Calculations on Sn6PAs3 (space group R-3m) with LDA (remark: doubtful) yield a density of states within about 0.2 eV of the Fermi level of 0.279 states/eV per atom. With r²SCAN, we obtain for Fe3RhN (space group #221) (+1.6% biaxial strain in the (111) plane) a density of states within about 0.2 eV of the Fermi level of 0.622 states/eV per atom, a spin polarisation near the Fermi level of -78.60 % and a largest spin moment on one atom of 2.938 μB. With MS2, we obtain for CoPtSi2 (space group #4) (+2.25% biaxial strain in the (010) plane) a density of states within about 0.2 eV of the Fermi level of 0.355 states/eV per atom. With r²SCAN, we obtain for RuPtNi2Si4 (space group Pm) (+3% uniaxial strain along [100]) a density of states within about 0.2 eV of the Fermi level of 0.264 states/eV per atom. Calculations on Au2AgSn (space group #187) (+0.8% biaxial strain in the (0001) plane) with GGA-PBEsol yield a density of states within about 0.2 eV of the Fermi level of 0.505 states/eV per atom, a mean Fermi velocity of 7.646 10⁵ m/s, an energy relative to the unstrained cell of 0.722 meV/atom and a mean in-plane stress, positive in tension of 0.703 GPa. With r²SCAN, we obtain for TaNbCN (space group #123) (-2.4% biaxial strain in the (001) plane) a density of states within about 0.2 eV of the Fermi level of 0.346 states/eV per atom, a mean Fermi velocity of 9.289 10⁵ m/s, an energy relative to the unstrained cell of 34.44 meV/atom and a mean in-plane stress, positive in tension of -22.19 GPa. With GGA-PBEsol, we obtain for Hf4WC5 (space group #166) (+2.4% uniaxial strain along [0001]) a density of states within about 0.2 eV of the Fermi level of 0.189 states/eV per atom, an energy relative to the unstrained cell of 9.313 meV/atom and a uniaxial stress, positive in tension of 10.79 GPa. Calculations on Nb3Mo3AgAl (space group #25) with GGA-PBEsol yield a density of states within about 0.2 eV of the Fermi level of 1.054 states/eV per atom. With GGA-PBEsol, we obtain for a freestanding sheet of TiSnSe4 (-1.5% biaxial strain in its plane) a density of states within about 0.2 eV of the Fermi level of 0.212 states/eV per atom. With r2SCAN+D4, we obtain for NaInI4 (space group P3m1) a density of states within about 0.2 eV of the Fermi level of 0.624 states/eV per atom. With GGA-PBEsol, we obtain for Sc3NiC4 (space group #71) a density of states within about 0.2 eV of the Fermi level of 0.303 states/eV per atom. Calculations on ScNbNi2 (space group #6) with GGA-PBEsol yield a density of states within about 0.2 eV of the Fermi level of 0.738 states/eV per atom and a mean Fermi velocity of 2.055 10⁵ m/s.